Q: What does LDA give for Ag2CuAl5 (space group Cmmm) (-1.5% biaxial strain in the (010) plane)?
A: The density of electronic states g(E) within roughly 0.2 eV on either side of the Fermi level is 0.332 states/eV per atom.

Task: estimate the HSE result for tetragonal Ba1 Pd2 Sb2 (space group #139) (+3.6% [100] uniaxial strain, lateral dimensions fixed).
Answer: density of electronic states g(E) within roughly 0.2 eV on either side of the Fermi level 0.364 states/eV per atom

Task: estimate the LDA result for hexagonal Co1 Ge1 Ni1 (space group #194).
Answer: density of electronic states g(E) within roughly 0.2 eV on either side of the Fermi level 0.800 states/eV per atom

Task: estimate the OFR2 result for orthorhombic Cd1 Sn1 Ti6 (space group #25).
Answer: density of electronic states g(E) within roughly 0.2 eV on either side of the Fermi level 0.908 states/eV per atom

Q: What does GGA-PBEsol give for orthorhombic Nb3 Pt2 Ti3 (space group #25)?
A: The density of electronic states g(E) within roughly 0.2 eV on either side of the Fermi level is 0.689 states/eV per atom, the VRH shear modulus G is 97.55 GPa, the Hill-averaged Young's modulus is 252.0 GPa, the Poisson's ratio (Hill) is 0.292, the aggregate compressional wave velocity V_P is 5.646 km s⁻¹ and the transverse elastic wave velocity in the polycrystal is 3.061 km s⁻¹.

Q: What does r2SCAN+rVV10 give for Ir4Zn3Sn (space group I4/mmm)?
A: The density of electronic states g(E) within roughly 0.2 eV on either side of the Fermi level is 0.236 states/eV per atom.

Task: estimate the HSE result for orthorhombic C1 N1 Zr4 (space group #65).
Answer: density of electronic states g(E) within roughly 0.2 eV on either side of the Fermi level 0.375 states/eV per atom

Q: What does BEEF-vdW give for monoclinic Hf1 Pt2 Se4 Te2 (space group #8)?
A: The density of electronic states g(E) within roughly 0.2 eV on either side of the Fermi level is 0.212 states/eV per atom.